Simulation summary

ωB97X-D3(BJ) run on the gas-phase abstraction AlH(CH3)2 + Cl → Al(CH3)2 + HCl finished: Al-H distance (reacting bond in the first reactant) = 1.59 Å, Al-H Mayer bond order (reacting bond in the first reactant) = 0.94, Hirshfeld charge on the Al in the first reactant = 0.55 e